{"formula": "Ca5Pt2As", "sg": "#63", "xc": "r²SCAN", "V/N [Å3/atom]": 25.5}
{"formula": "I-Cu2WS4(001) surface", "sg": "#121", "xc": "r²SCAN+rVV10", "surface energy σ [J/m^2]": 0.16}